Calculated properties

PBE+D3(BJ) run on NiClBr, 2D sheet, parallel-stacked bilayer, Cl on top of Ni (remark: doubtful) finished: calculated band gap = 0.53 eV
PET-OMAD-S (machine-learned potential) run on ZrTi2VSi4 [Pmmm, No. 47] finished: polycrystalline shear modulus in the Voigt-Reuss-Hill approximation = 50.51 GPa, VRH Young's modulus = 134.8 GPa, Poisson's ratio (Hill) = 0.334, longitudinal acoustic velocity (polycrystalline average) = 6.380 km/s, polycrystalline transverse sound velocity = 3.183 km/s, Debye temperature from elastic constants = 435.2 K
DFT-PBE run on PtCd2Zn [Pmm2] finished: lattice parameter a = 3.036 Å, lattice parameter b = 4.609 Å, lattice parameter c = 5.114 Å, ρ = 11.26 g/cc, mean nearest-neighbour (NN) spacing = 2.814 Å, average bond length from Pt to its 12 closest atoms = 2.924 Å
HSE06@PBE run on WSeTe, 2D sheet, untwisted bilayer, Te facing a hollow of the other layer (remark: doubtful) finished: VBM depth below vacuum = 5.42 eV
DFT-PBEsol run on LiAgGa2O4 [P3m1], 1 + 1 superlattice finished: ρ = 5.505 g/cc, mean nearest-neighbour (NN) spacing = 1.886 Å, lattice parameter a = 3.127 Å, lattice parameter c = 11.34 Å, average bond length from Ag to its 4 closest atoms = 2.288 Å, average bond length from Li to its 4 closest atoms = 1.939 Å
HSE06@PBE run on RbYF4 [R-3m, No. 166] finished: calculated band gap = 9.27 eV
PBE+D4 run on InSe, 2D sheet, bilayer, 180° twist, Se on top of Se finished: calculated direct band gap = 1.246 eV
DFT-PBEsol run on MoTe2, 2D sheet finished: VBM depth below vacuum = 4.88 eV
SevenNet-l3i5+D3(BJ) (machine-learned potential) run on ZnCdC2O6 [R-3, No. 148], superlattice period 1 + 1 finished: cell volume per atom = 10.6 Å³/atom
revTPSS run on Fe2Ni2Co [P4/m, No. 83], superlattice period 1 + 1 finished: magnetic moment per atom = 1.63 μB/atom
DFT-PBEsol run on NiAgCu2 [I4/mmm] finished: lattice parameter a = 3.727 Å, lattice parameter c = 7.134 Å, ρ = 9.842 g/cc, mean nearest-neighbour (NN) spacing = 2.579 Å, average bond length from Ni to its 12 closest atoms = 2.598 Å
GFN1-xTB (tight binding) run on InGaAl2P4 [Pm, No. 6], superlattice period 1 + 1 finished: cell volume per atom = 22.7 Å³/atom
DFT (LDA) run on TaNbCN [Pmm2, No. 25], superlattice period 1 + 1 finished: electronic DOS in a window of about ±0.4 eV centered on the Fermi energy = 0.497 states/eV per atom
SevenNet-0+D3(BJ) (machine-learned potential) run on BeBrCl [Ima2, No. 46], superlattice period 1 + 1 finished: polycrystalline shear modulus in the Voigt-Reuss-Hill approximation = 7.19 GPa, VRH Young's modulus = 17.67 GPa, Poisson's ratio (Hill) = 0.229
DFT-PBE run on SrZnNF [P4/nmm] finished: electron band mass = 0.27 m₀
PBE+D3(BJ) run on AlBNP [P-6m2] finished: ρ = 2.443 g/cc, mean nearest-neighbour (NN) spacing = 1.823 Å, lattice parameter a = 3.158 Å, lattice parameter c = 6.513 Å, average bond length from P to its 3 closest atoms = 1.823 Å
PET-MAD-S 1.6 (machine-learned potential) run on TiTaN2 [P-6m2, No. 187] finished: E_form = -1.64 eV/atom
DFT-PBEsol run on TiNbRu2 [P4/mmm] finished: E_form = -0.47 eV/atom
RPBE run on VMoSSeTe2 [P3m1, No. 156], superlattice period 1 + 1 finished: electronic DOS in a window of about ±0.4 eV centered on the Fermi energy = 0.321 states/eV per atom, spin polarization ratio near the Fermi energy = -25.99 %, largest atomic spin magnetic moment = 0.763 μ_B
HSEsol run on MoS2, 2D sheet, bilayer, 0° twist, S atop S finished: VBM depth below vacuum = 6.18 eV
PBE+D3(BJ) run on CdF2, sheet, two layers, parallel, F over Cd (remark: doubtful) finished: lattice parameter a = 3.622 Å, thickness between the outermost atoms = 5.405 Å
DFT (r2SCAN) run on InSn [P3m1, No. 156], superlattice period 2 + 2 finished: electronic DOS in a window of about ±0.4 eV centered on the Fermi energy = 0.479 states/eV per atom
DFT (r2SCAN) run on InGa2AlAs4 [Pm] finished: electron band mass = 0.06 m₀
DFT-PBE run on NiPd [P4/mmm, No. 123], superlattice period 3 + 3 finished: ρ = 10.40 g/cc, mean nearest-neighbour (NN) spacing = 2.553 Å, lattice parameter a = 2.700 Å, lattice parameter c = 10.85 Å, average bond length from Pd to its 12 closest atoms = 2.738 Å, average bond length from Ni to its 12 closest atoms = 2.574 Å